Simulation summary

Formula & Space group & Case & Theory & Remark & log10 of the equilibrium association constant K = [XY]/([X][Y]) in dilute solution at 100 °C (pair and free-solute concentrations per host atom) & log10 of the equilibrium association constant K = [XY]/([X][Y]) in dilute solution at 400 °C (pair and free-solute concentrations per host atom) \\
\hline
molybdenum & Im$\bar{3}$m, cubic & Si_Mo-N_i pair, supercell size: 108 sites & PBEsol on rescaled r2SCAN geometries & not checked against measurements; the interaction reaches far, so further shells and periodic images may matter; only an order of magnitude, with no vibrational entropy & 9.1 & 5.2 \\